Crystal  Case  Method  Remark  Shortest bond length Mo-Mo [Å]  Longest bond length Mo-Mo [Å]  Shortest bond length Mo-Cl (to the adsorbate) [Å]  Longest bond length Mo-Cl (to the adsorbate) [Å]
pristine Mo(110)  surface Mo atom (bonded to 10 Mo, and to 2 Cl of the adsorbate; 0.2 Å above the adsorbate-free surface's top heavy atom) beside the adsorbed product of the step WCl4* → WCl3* + Cl* (earlier: WCl5 dissociates at its bond to Cl), coverage 0.89 per nm²  r²SCAN+rVV10  the product may have lower forms  2.65  3.22  2.60  2.68